crystal; symmetry; case; theory; remark; result
otherwise hydrogen-terminated Si(110) surface; -; "band of the Ge-Si stretch of SiH2 bonded to Cl and Ge (mixed with the motion of the slab's own bonds; one mode per cell) at the reacting site after the step SiH2Cl2(g) → SiH2Cl* + Cl* (at two bonded surface atoms (bare Ge and bare Ge)), 1.3 nm² per periodic cell"; PBEsol; the product may have lower forms; d_avg of the bonds involved in the stretching mode 2.393 Å
TiSi₂; Fddd, #70; Sn replacing Si, axes labelled so that c > b > a; RPBE + defect scattering theory; not checked against measurements; isotropic average of the dilute-limit defect resistivity per at.% 2.07 μΩ cm per at.%
one excess Zn atom in amorphous Si-rich silicon nitride (SiN) hydrogenated to 13 at.% H; -; charge state 0, ground-state site in each structural model, averaged over models; r2SCAN; "not checked against measurements; the glass is a bond-switching model"; "solution energy referenced to bulk Zn 0.91 eV; solution energy relative to a free zinc atom -0.57 eV"
argutite (GeO₂); -; N replacing O, charge +2, spin 1/2, about C1 symmetry, nucleus: Ge with 5 O at 1.76 to 2.18 Å and 1 N at 1.86 Å, 1.86 Å from the atom with the most spin; PBEsol on HSE06 geometries; this charge is never the stable one; site spin magnetisation (Voronoi-cell integration) -0.004 electrons
Nb; Im3̄m, #229; H at an interstitial site; PBEsol; not checked against measurements; relative formation energy of H (most stable site = 0) 0.00 eV
an adlayer of CH3CH(CH2)CH3 on Al-terminated RuAl(100); -; 1.07 nm² cell; optB88-vdW//rev-vdW-DF2; not checked against measurements; "ΔEf per adsorbate at 0.9 nm^-2 vs. CH₄(g) and H₂(g), mean 1.73 eV; ΔEf per adsorbate at 1.9 nm^-2 vs. CH₄(g) and H₂(g), mean 1.68 eV; ΔEf per adsorbate at 2.8 nm^-2 vs. CH₄(g) and H₂(g), mean 1.62 eV; ΔEf per adsorbate at 3.7 nm^-2 vs. CH₄(g) and H₂(g), mean 1.63 eV; ΔEf per adsorbate at 4.7 nm^-2 vs. CH₄(g) and H₂(g), mean 1.91 eV; ΔEf per adsorbate at 5.6 nm^-2 vs. CH₄(g) and H₂(g), mean 2.32 eV"
C; Fd3̄m, #227; slip by 1/2[11̄0] on the (111) plane, shuffle plane, n-type with a carrier density of 10×10²⁰ cm⁻³; r2SCAN; -; magnitude of the slip displacement vector 2.517 Å
reaction of aqueous HF₂⁻ with Si(OSiH₃)₂(SiH₃)-H (a cluster model of the native oxide on silicon) that breaks the Si-H bond; -; 3 additional explicit water molecules, 1 M etchant, associative mechanism; ωB97M-V/SMD//B3LYP-D4; this method missed its lab check; "reactant complex (RC) electronic energy relative to infinitely separated reactants -31.8 kJ/mol; ΔE_elec of TS1 (Si–O formation, H transfer) vs. separated reactants 18.0 kJ/mol; Eel(INT1, adduct) − Eel(separated reactants) 6.9 kJ/mol; electronic energy of the second transition state relative to the separated reactants (Si-F forms, Si-O breaks and H transfer) 36.1 kJ/mol; relative electronic energy of the second intermediate (adduct, separated reactants set to zero) -39.3 kJ/mol; electronic energy of the third transition state relative to the separated reactants (Si-H breaks and H transfer) 0.5 kJ/mol"
gas-phase dissociative electron attachment e⁻ + Sn(iPr)(NMe2)2 → Sn(NMe2)2⁻ + iPr; -; -; r²SCAN-D4//ωB97X-D3(BJ); not checked against measurements; thermodynamic threshold energy at 0 K 0.03 eV
a-HfO₂ (6.7 OH/nm²); -; "O atom (bonded to H and O; accepting an H bond from O, donating an H bond to O) of intact adsorbed H2O2, adsorbed at an areal density of 0.84/nm²"; r²SCAN on r²SCAN+rVV10 geometries; one small patch, and a learned potential made the glass; ground-state QTAIM charge of O -0.69 e
an isolated pair of neutral Cu and W atoms; -; lowest electronic state found, relative to the separate atoms; scalar-relativistic PBE0; "not checked against measurements; lacks spin-orbit coupling, which matters here"; "pair interaction energy at an interatomic distance of 1.6 Å 7.789 eV; pair interaction energy at an interatomic distance of 1.8 Å 2.062 eV; pair interaction energy at an interatomic distance of 2 Å -0.418 eV; pair interaction energy at an interatomic distance of 2.2 Å -1.407 eV"
HBr* on Si-terminated t-WSi₂(112); -; -; r²SCAN+rVV10//rev-vdW-DF2; the same calculation in rev-vdW-DF2 missed its lab check; ΔE_ads (negative for stable adsorption) -0.31 eV